Computed values

r²SCAN gives BaPd2Ga [P63/mmc] an interband ε2 at 0.5 eV of 61, an interband ε2 at 0.75 eV of 30, an interband ε2 at 1 eV of 18, an interband ε2 at 1.25 eV of 12, an interband ε2 at 1.5 eV of 7.7 and an interband ε2 at 2 eV of 8.2.
r²SCAN gives Zr5Rh6In [Immm, #71] an interband ε2 at 3 eV of 15 and an interband ε2 at 5 eV of 14.